First-principles data

Ho-substituted polar orthorhombic HfO<sub>2</sub> with Ho on 6.25% of cation sites and 1.56% of the O sites vacant to compensate it, cell and ions relaxed to zero stress, single Hf<sub>30</sub>Ho<sub>2</sub>O<sub>63</sub> SQS cell, single-domain state, 1 along the long axis, 3 along P measured from the fluorite phase; DFT-r2SCAN (remark: not checked against measurements); piezoelectric tensor component e<sub>33</sub>: -1.22 C m⁻²; piezoelectric tensor component e<sub>31</sub>: -1.61 C m⁻²; piezoelectric tensor component e<sub>32</sub>: -1.40 C m⁻²; piezoelectric tensor component e<sub>15</sub>: -0.25 C m⁻²; piezoelectric tensor component e<sub>24</sub>: 0.59 C m⁻²
amorphous hydrogenated silicon carbide (a-SiC:H) containing 42 at.% hydrogen (Si<sub>40</sub>C<sub>44</sub>H<sub>60</sub> model), reaction Si-C + H2S → Si-SH + H-C of one molecule with one Si-C bond, lowest of all such bonds tested; r2SCAN+rVV10 (remark: barely checked against measurements; the glass is a bond-switching model; probably about 0.2 eV too low, to judge by coupled cluster on molecules); E<sub>TS</sub> (vs. free gas + empty glass): 1.35 eV